Simulation summary

formula; case; functional; remark; net Ir gain per ALD cycle at a substrate temperature of 400 °C [atoms/nm²]
thermal ALD of Ir on Ir(100) from Ir(acac)(CO)2, then O2, then H2; doses: 10 Pa for 2 s then 100 Pa for 10 s then 100 Pa for 10 s, with 5 s purges, acac: acetylacetonate; a mean-field microkinetic model on rev-vdW-DF2 (worse than guessing on published processes); "this model missed its lab check; the model has no sink for the precursor's carbon, so any that stays limits growth; etching; that may be false, as this functional puts deposition too far uphill; the outcome rests on a by-product's vapour pressure, which is very unsure; etching may be this functional's error"; -4.4